1. bromine–palladium neutral-atom pair in isolation, head-on impact, CM-frame energies, lowest electronic state obtained: scalar-relativistic CCSD(T) (remark: not checked against measurements) r_min(E = 1 eV) 1.832 Å, r_min(E = 3 eV) 1.745 Å, r_min(E = 10 eV) 1.580 Å, r_min(E = 30 eV) 1.373 Å, r_min(E = 100 eV) 1.122 Å, r_min(E = 300 eV) 0.896 Å
2. gaseous boron trichloride (BCl3), Cl atom (bonded to B; one of 3 alike), free molecule: r2SCAN+rVV10 bonded Cl–B distance 1.74 Å
3. amorphous In-Ga-Zn-O (In:Ga:Zn = 2:1:1), H atom (neighbours In at 1.74 Å (which has 4 O); nearest O at 2.84 and 2.90 Å) at an O vacancy holding one H (charge +1; as H on metal; the missing O was bonded to 1 In and 2 Ga; nearest metals In at 1.9 Å, Ga at 2.4 Å, Ga at 2.7 Å, Zn at 3.2 Å and Zn at 3.3 Å): r2SCAN meta-GGA (remark: such values missed their lab check, which had only other elements; a learned potential made the glass) ²H QCC (C_Q) 0.064 MHz, quadrupolar asymmetry 0.10
4. hydroxylated β-Ga2O3(010) (5.8 terminal OH/nm², 5.8 bridging OH/nm²), band of the Ga-O stretch of OH bonded to Ga (mixed with the antisymmetric Ga-O stretch of OH bonded to two Ga; the 2nd highest in wavenumber of 3 such; 2 modes per cell), 1.4 nm² surface cell: rev-vdW-DF2 (remark: such values missed their lab check in r2SCAN+rVV10; less sure, as it couples to atoms that were held) intensity-weighted centroid of the harmonic frequencies 516 cm⁻¹
5. the gas-phase dissociation SeMe(SMe) → SeMe + SMe: PBE0-D3(BJ)//ωB97X-D3(BJ) (remark: not checked against measurements) BDE at 0 K 2.39 eV
6. gas-phase dissociative ionization e⁻ + Ta(vinyl)F4 → Ta(vinyl)F3⁺ + F + 2 e⁻: B2GP-PLYP-D3(BJ)//ωB97X-D3(BJ) (remark: not checked against measurements) reaction threshold energy from thermochemistry at 0 K 12.95 eV
7. ordered Hf0.5Zr0.5O2 (Pc), Zr vacancy complexed with Si substituting for Hf (VZr–SiHf), polar orthorhombic phase, Hf and Zr in alternate (001) planes, charge -4, C1 symmetry, atom: the defect's Si, with 4 O and 1 Hf as neighbours: r2SCAN meta-GGA on-site force constant along the stiffest axis (all other atoms fixed) 57.0 eV/Å², on-site IFC (intermediate axis, other atoms fixed) 42.0 eV/Å², on-site force constant along the softest direction (all other atoms fixed) 28.6 eV/Å²
8. surface reaction SiSiSi_ads → Si2_ads + Si_ads on single-crystal Ir(211): harmonic transition-state theory on rev-vdW-DF2 (remark: this method missed its lab check on barriers; an adsorbate's atoms are at most weakly bonded to each other; the barrier may be too low, as DFT didn't follow the whole path) log10 of the forward rate constant in s⁻¹ at 200 °C 7.4, log10 of the forward rate constant in s⁻¹ at 300 °C 8.4, log10 of the forward rate constant in s⁻¹ at 400 °C 9.0
9. Al(CH3)F2/Al3Ta(110) (Al-terminated): detailed balance with unit sticking on rev-vdW-DF2 (remark: this method missed its lab check on binding energies) common logarithm of the desorption rate coefficient k_des in s⁻¹ at 200 °C -4.2, common logarithm of the desorption rate coefficient k_des in s⁻¹ at 300 °C -0.5, common logarithm of the desorption rate coefficient k_des in s⁻¹ at 400 °C 2.1
10. CaPdIn (Pnma), r2SCAN cell and atomic positions, with c > a > b: PBEsol + Boltzmann transport with a constant mean free path (remark: the same calculation in r2SCAN missed its lab check; so anisotropic that a polycrystal's value can lie far from the mean) Hall carrier density at 295 K from the absolute value of the average Hall coefficient 3.33 ×10²² cm⁻³, Hall mobility per nm of mean free path at 295 K 1.14 cm² V⁻¹ s⁻¹
11. gas-phase reaction GeH3(iPr) → GeH4 + propene: r2SCAN-D4//ωB97M-V (remark: not checked against measurements) single-step barrier height in enthalpy at 298 K 378.8 kJ/mol
12. acetylacetone (enol) adsorbed on aminated monoclinic HfO2(001), with 3.8 bridging NH2 and 3.8 bridging OH per nm², coverage 0.95 per nm², reacted: split into C5H7O2 (on Hf) and H (on N), 1 O-H bond opened: ωB97M-V//r2SCAN+rVV10 (remark: not checked against measurements; the surface is metastable, as it has a lower form; other products may be lower) adsorption energy with surface reaction, referenced to the gas-phase molecule (exothermic negative) -2.04 eV
13. a Ga dangling bond (backed by three N) near the interface of SiO2 on the polar faces of Al0.25Ga0.75N, 0.6 Å into the Al0.25Ga0.75N from interface 1, the metal face, (0001), of Al0.25Ga0.75N against SiO2, total charge 0, reaction: among the atoms of Ga• + HF, a step that breaks O-H and forms O-H: r2SCAN+rVV10 (remark: one path at one site in one model; not checked against measurements) FS energy referenced to the separated reactants, neutral dangling bond and gas-phase HF -0.73 eV, ΔE of reaction, isolated reactants to isolated products 0.40 eV
14. the aqueous conversion of [SnCl(H2O)3]⁺ (seesaw, singlet) to [SnCl(H2O)4]⁺ (square pyramidal, singlet), balanced by liquid water: PBE0-D3(BJ)/SMD//B3LYP-D4 with no outer waters (remark: not checked against measurements) ΔG°(25 °C) 12.6 kJ/mol
15. InGaZnO4 in the amorphous phase, O atom (neighbours Ga at 1.87 Å (which has 5 O), Ga at 1.91 Å (4 O), In at 2.19 Å (5 O), In at 2.38 Å (6 O)), pristine structure from quench run 3, 1 eV line broadening, absolute energy scale set by the measured peak of ZnO: r2SCAN with a full core hole (remark: not checked against measurements; a learned potential made the glass) O K-edge XANES peak height (absolute cross section, peak 1 of 3) 1.18 Mb, O K-edge XANES peak height (absolute cross section, 2nd of 3 peaks) 0.62 Mb, σ_peak (O K-edge XAS, peak 3 of 3) 0.63 Mb
16. WZ GaN(0001) between N-terminated WN(0001) plates with no voltage across them, 8-cation-plane slab, WN in the NiAs structure epitaxially strained to the slab, atomically abrupt contacts, no domain walls: PBEsol on r2SCAN+rVV10 geometries (remark: not checked against measurements; an electrode reconstructed) out-of-plane electric field in the film (negative when opposite to the polarization) 0.3 MV/cm
17. two-step (AB) thermal ALD of Mo on single-crystal Mo(110), A = MoI4, B = SiH(CH3)3, doses: 10 Pa for 2 s then 100 Pa for 10 s, with 5 s purges: a mean-field microkinetic model on optB88-vdW//rev-vdW-DF2 (worse than guessing on published processes) (remark: this model missed its lab check; saturation is unsure, as dense layers rebuild the surface; no growth of Mo, with solid C favoured; that may be false, as this functional puts deposition too far uphill) net Mo deposition per ALD cycle at 100 °C 0.00 atoms/nm², net Mo deposition per ALD cycle at 200 °C 0.00 atoms/nm², net Mo deposition per ALD cycle at 300 °C 0.00 atoms/nm², net Mo deposition per ALD cycle at 400 °C 0.00 atoms/nm²
18. wurtzite AlN, stress-free: G0W0@r2SCAN on r2SCAN+rVV10 geometries (remark: the same calculation in HSE06 missed its lab check) calculated band gap E_g 6.42 eV
19. hydroxylated m-ZrO2(-111) with 4.5 × 10¹⁴ bridging OH/cm², reaction O-H* + HfCp(NMe2)3 → O-Hf(NMe2)3* + CpH (HfCp(NMe2)3 = (cyclopentadienyl)tris(dimethylamido)hafnium), at a gas pressure of 10 Pa, in a 1.33 nm² simulation cell: transition-state theory on HSE06-D3(BJ)//r2SCAN+rVV10 (remark: r2SCAN+rVV10 missed its lab check on sticking probabilities; a lower, reacted state exists; includes a rearrangement of the surface; other bonds change too; with estimated vibrations) log10 of the site-normalized net reaction rate in s⁻¹ at 150 °C, with competing channels neglected 4.1, log10 of the site-normalized net reaction rate in s⁻¹ at 250 °C, with competing channels neglected 3.0, log10 of the site-normalized net reaction rate in s⁻¹ at 350 °C, with competing channels neglected 1.6, log10 of the site-normalized net reaction rate in s⁻¹ at 450 °C, with competing channels neglected 0.6
20. N dopant at the O site of amorphous Ga-Zn-O with cation ratio Ga:Zn = 2:1, O site, pre-defect bonds to Ga of 1.85/1.90/1.90 Å, E_F = E_C, vs. ½N2 and ½O2: r2SCAN meta-GGA (remark: a learned potential made the glass; not checked against measurements, and a related check on crystals missed; one site in one model) ΔE_f (charge +1) 5.51 eV, ΔE_f (charge -1) 2.95 eV
21. gallium arsenide, As vacancy complexed with Si substituting for Ga (VAs–SiGa), M_tot = 0 μ_B at q = 0, M_tot = 1 μ_B at q = -1: HSE06 hybrid DFT (remark: the same atoms are lower as another defect; such energies were too low in their lab check) vertical photoionization energy for electron emission from charge state -1 0.56 eV, vertical emission energy for radiative capture of a hole by the defect in charge state -1 0.78 eV
22. first transition state in the aqueous cleavage of the Si-Si bond of SiH2-SiH2 in the ring SiH2(SiH2)3 (a cluster model of amorphous silicon) by HF, 3 further explicit waters, etchant at 1 mol/L, associative path; at this point: Si-F forms and 2 H transfers: ωB97M-V/SMD//B3LYP-D4 Si–Si(leaving group) Wiberg bond index 0.78, IAO-derived charge of the silicon center 0.52 e, IAO charge on the leaving Si 0.03 e, Wiberg bond order of the Si–F bond being formed 0.29
23. cyclo[CH2CH2CH2CH2CH2CH] adsorbed on Ru(10-15): RPBE//rev-vdW-DF2 (remark: the same calculation in rev-vdW-DF2 missed its lab check) reaction energy of formation from gaseous CH4 and gaseous H2 5.49 eV
24. gaseous TaF5(C2H4), name: (ethylene)pentafluorotantalum: ωB97X-D3(BJ) q_Hirshfeld(Ta) 0.92 e, least positive Hirshfeld charge at a single F center -0.23 e, most positive F net atomic charge by Hirshfeld partitioning -0.18 e, Hirshfeld charge of the ethene ligand 0.17 e